Computed values

Formula  Symmetry  Case  Method  Remark  Result
Ag2SiAs2(110)  I-42d, no. 122  7.2 Å slab  PBEsol  -  surface formation energy 0.5 J/m2
Ga5AlP3Sb3  Pmm2, no. 25  neutral Ga-site vacancy (site 4 of 5), supercell of 24 atoms  r2SCAN  doubtful: the moment doesn't fit the electron count, so bands are partly filled on this k-mesh  net magnetic moment of the simulation cell (spin only) 1.719 Bohr magnetons; largest local spin magnetic moment μ_spin 0.275 Bohr magnetons
Sc6Ge2PS3  P-1, no. 2  -  r2SCAN  -  lattice parameter a 3.768 Å; cell parameter along the b axis 7.582 Å; c-axis lattice parameter 8.466 Å
SnPt3S8  -  2D sheet  r2SCAN  -  conduction band minimum below the vacuum level 4.8 eV
La3PdSn3Ge2  P-62m, no. 189  -  r2SCAN  -  average volume per atom 26 A^3/atom
LaFe  R-3m, no. 166  Zr incorporated on the La sublattice, 1 out of 14  HSE06  -  DOS within ~0.4 eV of EF 0.722 states/eV per atom; near-EF spin polarization -15.37 %; net magnetic moment of the simulation cell (spin only) 26.16 Bohr magnetons; largest local spin magnetic moment μ_spin 2.735 Bohr magnetons
sodium orthotitanate  P-1, no. 2  neutral H interstitial defect, supercell of 36 atoms  r2SCAN  -  calculated widest gap in the density of states around EF 3.620 eV; calculated E_LUMO − E_HOMO 0.000 eV
Bi2TeSe3Cl8  P1  -  vdW-DF-cx  doubtful  hole effective mass mh* harmonically averaged over directions 1.828 m0
Ba2IrO4(100)  I4/mmm, no. 139  6.0 Å slab  PBEsol  -  DOS within ~0.2 eV of EF 0.795 states/eV per atom
Hf5PtZn4(101)  P4/mmm, no. 123  12.9 Å slab  r2SCAN+D3(BJ)-ATM+SOC  doubtful: it includes the strain energy of another functional's geometry  surface formation energy 2.2 J/m2
TaWV2S8  P-6m2  P substituting for S (site 4 of 4), 1 in 24  HSE06+D3(BJ)  doubtful: the run may have ended in a false, metastable or unconverged electronic or spin state  DOS within ~0.4 eV of EF 0.224 states/eV per atom; near-EF spin polarization 3.86 %; net magnetic moment of the simulation cell (spin only) 6.026 Bohr magnetons
manganese disulfide  -  Fe incorporated on the Mn sublattice in a sheet, 14.3% Fe-doped  r2SCAN  -  vertical height h between the lowest and highest atoms 2.620 Å; average of the 6 shortest interatomic distances from the doping site 2.305 Å; relative change in area per atom -0.695 %